Q: What does r2SCAN+rVV10 give for H2O adsorbed on a full inhibitor layer of butanethiol (bound by BuSH → C4H9S* + ½ H2; 5.7 per nm²) on bare ruthenium(0001) (slab cell with a surface area of 1.57 nm²)?
A: The nearest-neighbour distance from the molecule's H to surface S is 2.30 Å and the total Bader charge of the adsorbed molecule is -0.07 e.